- BaH5O3Cl [P4/nmm], Y_Ba defect, site fraction 1/4: MACE-MPA-0+D3(BJ) (machine-learned potential) substitution energy -0.36 eV
- Al4GaNAs4 [Cm], Si_As defect (site 1 of 4), site fraction 1/20: r2SCAN meta-GGA substitution energy 2.16 eV
- L10 PtNi [P4/mmm], Al_Ni defect, site fraction 1/16: r²SCAN+rVV10 (remark: doubtful: it includes the strain energy of another functional's geometry) substitution energy -2.21 eV
- InTiHfN [P-3m1], Zr_Ti defect, site fraction 1/8: HSE06 hybrid DFT substitution energy 0.06 eV